In experiments on MgTi2O5 (Cmcm), the density is 3.66 g/cm³ (theoretical full density). r²SCAN gives karrooite (MgTi2O5) a distance to the convex hull of 0.0 meV atom⁻¹, an energy of cohesion of 6.44 eV/atom and a calculated density of 3.66 g cm⁻³.
DD-RSH-CAM gives Se on Ge's site in Ge4SeS3 in P-1 (site 2i at 0.24 0.86 0.37) an E(0/2-) - E_VBM of 0.85 eV and an E_CBM - E(0/2-) of 0.77 eV.
HSE predicts that a (10-1)-oriented surface of lanthanum silver indium fluoride LaAg2InF8 in P2/m (outermost layer 2 F, subsurface 2 F and LaAg2In, from the bulk band edges) has an electron affinity of 4.51 eV.
r²SCAN gives a (10-1)-oriented surface of monoclinic double perovskite Sr2YNbO6 (outermost layer O, subsurface O and O) an O surface-atom displacement along the outward normal, referenced to the slab center of -0.36 angstrom.